Calculated properties

crystal; symmetry; system; method; remark; surface energy σ [J/m²]
AsCu4(110); I4/m, No. 87; slab thickness = 8.2 Å; DFT (PBEsol); -; 0.4
Ni3Sr2(11-20); P-3m1, No. 164; slab thickness = 8.1 Å; SG4; doubtful: it includes the strain energy of another functional's geometry; 1.0
Cs2NbSeCl5; I4mm; (100) surface, 10.9 Å film; PET-OMAD-S+D3(BJ) (machine-learned potential); -; 0.3
Fe6Ge2Si(10-10); P-62m, No. 189; slab thickness = 11.2 Å; SevenNet-0 (machine-learned potential); -; 1.5
MgSnN2; Pna21; (100) surface, 11.8 Å film; DFT (PBEsol); -; 1.7
AgCoH6K2(11-20); P-3m1, No. 164; slab thickness = 11.2 Å; r2SCAN+rVV10; -; 0.5
AuNb2(100); P4/nmm, No. 129; slab thickness = 5.0 Å; DFT (PBEsol); -; 2.3
pyrite N2Pd(110); -; slab thickness = 6.9 Å; DFT (PBEsol); doubtful: a label or description may not fit the structure that was computed; -0.4
Al3GaInP5(100); Imm2, No. 44; slab thickness = 5.9 Å; r2SCAN+SOC; doubtful: it includes the strain energy of another functional's geometry; 1.0
Ga3AlP2Sb2; R3m; (11-20) surface, 10.2 Å film; BEEF-vdW; doubtful: it includes the strain energy of another functional's geometry; 0.5
Mg2N2Zn(100); I4/mmm, No. 139; slab thickness = 4.7 Å; PET-OMAD-S (machine-learned potential); -; 1.8
Bi2CdSn(110); I-42d, No. 122; slab thickness = 9.5 Å; DFT (PBEsol); -; 0.4